First-principles data

monoclinic zirconia (P21/c, #14), Y–Cl complex (Y_Zr–Cl_O), charge -1, spin 1/2, on the O site with 3 Zr at a mean 2.09 Å, about C1 symmetry, nucleus: Zr with 7 O at 2.06 to 2.29 Å, 5.56 Å from the atom with the most spin; r²SCAN on HSE06 geometries (remark: not checked against measurements); e²qQ/h (⁹¹Zr): -25.4 MHz